Computed values

Formula, Case, Theory, Remark, a_iso(¹¹⁹Sn) [MHz], Anisotropic ¹¹⁹Sn hyperfine coupling constant b (A∥ = a + 2b) [MHz]
tetragonal rutile tin dioxide, "Mg_{Sn}, charge +1, spin 3/2, about Cs symmetry, nucleus: Sn with 6 O at 2.06 to 2.10 Å, 4.26 Å from the atom with the most spin, mean of 2 alike", DD-PBE0 on HSE06 geometries, "a lower, rearranged state exists; the ground state is unsure; the isotropic part lacks core polarization", 6.90, -0.37
silicon-I, "nearest-neighbor Sn_{Si}–Zn_{Si} pair, charge -1, spin 1/2, about C3v symmetry, nucleus: Sn with 3 Si at 2.53 to 2.54 Å and 1 Zn at 2.66 Å, part of the defect and with the most spin", HSE06, the isotropic part lacks core polarization, -1482, -324